{"compound": "wet chemical oxidation of the Si-Si bond in silicon (cluster model Si(SiH₃)(OH)F-SiH₃) by aqueous HO₂⁻", "system": "3 further explicit waters, etchant at 1 mol/L, multistep oxidation", "method": "PBE0-D3(BJ)/SMD//B3LYP-D4", "remark": "this method missed its lab check", "Gibbs free energy of the reactant complex relative to the separated reactants at 25 °C [kJ/mol]": -27.4, "ΔG‡(TS1) relative to separated reactants (Si–O formation + 2 H transfers, 25 °C) [kJ/mol]": 16.1, "Gibbs energy of the addition intermediate at 25 °C measured from the isolated reactants [kJ/mol]": -26.6, "Gibbs energy at 25 °C of the 2nd TS (forming bond Si–O, breaking bonds Si–Si and O–O) minus that of the separated reactants [kJ/mol]": -13.2, "Gibbs free energy of the product complex relative to the separated reactants at 25 °C [kJ/mol]": -542.4}
{"compound": "Si–O bond cleavage in the silicon oxynitride cluster model Si(OSiH₃)₂(NH₂)-OSiH₃ by F⁻ in aqueous solution", "system": "3 further explicit waters, etchant at 1 mol/L, associative path", "method": "LC-ωPBE-D3(BJ)/SMD//B3LYP-D4", "remark": "this method missed its lab check", "Gibbs free energy of the reactant complex relative to the separated reactants at 25 °C [kJ/mol]": 44.3, "Gibbs energy of the addition intermediate at 25 °C measured from the isolated reactants [kJ/mol]": 36.5, "ΔG‡(TS2) with respect to the separated reactants for Si–O bond scission at 25 °C [kJ/mol]": 82.3, "Gibbs free energy of the product complex relative to the separated reactants at 25 °C [kJ/mol]": 16.0}
{"compound": "acid-mediated hydrolysis of the silicon–chlorine bond by aqueous H₃O⁺ on a halogen-etched silicon surface modeled as a SiH₂(SiH₃)–Cl cluster", "system": "3 further explicit waters, etchant at 1 mol/L, associative path", "method": "ωB97M-V/C-PCM//B3LYP-D4", "remark": "this method missed its lab check; probably too high, as the hydronium must stay beside the bond", "Gibbs free energy of the reactant complex relative to the separated reactants at 25 °C [kJ/mol]": 42.5, "Gibbs energy of the addition intermediate at 25 °C measured from the isolated reactants [kJ/mol]": 63.7, "ΔG_TS2 (Si-Cl breaking + H transfer, T = 25 °C, relative to the free reactants) [kJ/mol]": 80.5, "Gibbs free energy of the product complex relative to the separated reactants at 25 °C [kJ/mol]": 74.6}
{"compound": "neutral aqueous hydrolysis of Si(CH₂SiH₃)(OH)₂–NHSiH₃ (a cluster mimicking SiCN) at the Si–N bond", "system": "3 further explicit waters, in pure water, direct path with no adduct", "method": "ωB97M-V/C-PCM//B3LYP-D4", "remark": "this method missed its lab check", "Gibbs free energy of the reactant complex relative to the separated reactants at 25 °C [kJ/mol]": 14.5, "Gibbs free energy of the transition state (Si–O formation, Si–N cleavage, 3 H transfers) relative to the separated reactants at 25 °C [kJ/mol]": 103.6, "Gibbs free energy of the product complex relative to the separated reactants at 25 °C [kJ/mol]": -17.5}